{"formula": "EuCuScTe3", "sg": "Cmcm", "xc": "HSE06 hybrid DFT", "maximum local magnetic moment [Bohr magnetons]": 6.96, "saturation magnetization [T]": 0.49}
{"formula": "GdMg4Pt3", "sg": "Immm", "xc": "r2SCAN meta-GGA", "remark": "the magnetic order is undecided", "maximum local magnetic moment [Bohr magnetons]": 7.06, "saturation magnetization [T]": 0.00, "absolute spin polarisation at the Fermi level [%]": 0.0}